Calculated properties

## reaction Sc(Me-amd)* → Sc(CH3NC(CH3)NCH2)* + H* on Sc/Si-terminated ScSi(010) (axes c < a < b), Me-amd: N,N'-dimethylacetamidinate
harmonic transition-state theory on rev-vdW-DF2 results
remark: this method missed its lab check on barriers; the barrier may be too low, as DFT didn't follow the whole path
log10 of the reverse rate constant in s⁻¹ at 300 °C, per site at unit coverages: 5.0